β-Si<sub>3</sub>N<sub>4</sub> in P6<sub>3</sub>/m, titanium-hydrogen pair (Ti<sub>Si</sub>–H<sub>i</sub>), charge 0, spin 1/2, about Cs symmetry, nucleus: Si with 4 N at 1.69 to 1.76 Å, 2.96 Å from the atom with the most spin, mean of 2 alike by hybrid DFT (HSE06) -> atomic spin population (Voronoi partitioning) 0.009 electrons, N<sub>d</sub>↑ − N<sub>d</sub>↓ in the atom's PAW sphere 0.002 electrons
Si, nitrogen-oxygen pair (N<sub>i</sub>–O<sub>i</sub>), charge 0, spin 1/2, about Cs symmetry, nucleus: Si with 1 N at 1.72 Å and 2 Si at 2.29 Å, with the most spin by PBEsol on HSE06 geometries (remark: this charge is never the stable one) -> atomic spin population (Voronoi partitioning) 0.312 electrons
4H-SiC in P63mc, Ti on Si's site next to a vacancy of Si, 4H polytype, charge -2, spin 1, on the hexagonal site of Si and the quasi-cubic site of Si, about Cs symmetry, nucleus: Si with 4 C at 1.83 to 1.91 Å, 1.83 Å from the atom with the most spin, mean of 2 alike, the highest in isotropic coupling's size of 3 such by PBEsol on HSE06 geometries -> atomic spin population (Voronoi partitioning) 0.008 electrons
monoclinic HfO<sub>2</sub>, oxygen divacancy (V<sub>O</sub>–V<sub>O</sub>), charge -3, spin 1/2, on the O site with 4 Hf at a mean 2.20 Å and the O site with 4 Hf at a mean 2.20 Å, about Ci symmetry, nucleus: Hf with 6 O at 2.06 to 2.28 Å, 3.36 Å from the atom with the most spin, mean of 2 alike by r2SCAN on HSE06 geometries -> atomic spin population (Voronoi partitioning) 0.071 electrons
alpha-quartz SiO2 in P3221, Ge on Si's site next to a vacancy of O, charge -1, spin 1/2, about C1 symmetry, nucleus: Si with 3 O at 1.64 to 1.66 Å and 1 Ge at 2.62 Å, 2.62 Å from the atom with the most spin by PBEsol on HSE06 geometries (remark: a lower, rearranged state exists) -> atomic spin population (Voronoi partitioning) 0.325 electrons
ordered Hf<sub>0.5</sub>Zr<sub>0.5</sub>O<sub>2</sub> in Pc, titanium substituting for hafnium, polar orthorhombic phase, Hf and Zr in alternate (001) planes, charge -2, spin 1, about C1 symmetry, nucleus: Ti with 7 O at 2.15 to 2.41 Å, part of the defect and with the most spin by hybrid DFT (HSE06) -> atomic spin population (Voronoi partitioning) 1.636 electrons, s-projected spin magnetization within the atom's PAW sphere 0.008 electrons, site-projected net spin of p character (PAW sphere) 0.010 electrons, N<sub>d</sub>↑ − N<sub>d</sub>↓ in the atom's PAW sphere 1.538 electrons